GaSbSeTe2, 2D sheet / DFT (PBE) (remark: doubtful) / ionization energy: 5.01 eV
Sm2Mn2Ni15 in R-3m / DFT (PBE) / average volume per atom: 12.9 Å³ per atom
ordered In0.75Al0.25As in R3m, biaxially strained by -1.6% in the (0001) plane / PET-MAD-S 1.6 (machine-learned potential) / strain-induced change in total energy: 5.280 meV per atom / average in-plane stress (tensile positive): -2.032 GPa
Ag4In in P-6m2 / PBE+D3 / calculated band gap: 0.00 eV
Al4As3P in P-43m / SCAN / elastic stiffness coefficient c44: 60.45 GPa / VRH Poisson's ratio: 0.256 / Vickers hardness HV from an empirical formula: 6.905 GPa / polycrystalline longitudinal sound velocity: 6.400 km s⁻¹ / transverse acoustic velocity vT in polycrystalline form: 3.666 km s⁻¹ / θD^el: 431.6 K
TaCuAl in Amm2, at 6 GPa / DFT (PBEsol) / average volume per atom: 13.8 Å³ per atom
MgRuP2 in R3m, at 1 GPa / PW91 / average DOS within approximately ±0.2 eV of the Fermi level: 0.860 states/eV per atom / average electron speed at the Fermi level: 3.390 10⁵ m/s
beta-Li2SO4, uniaxial strain ∥ [010]: -2.25%, transverse dimensions constant / r2SCAN+D3(BJ) / effective mass of electrons: 0.63 mₑ